γ-HMnO$_2$ (P2$_1$/c), external pressure of 8 GPa
functional: HSE06
net magnetic moment μ: 0.00 μB per atom

Co$_2$Zn$_3$O$_5$ (P-1)
functional: PBE+U
net magnetic moment μ: 0.00 μB per atom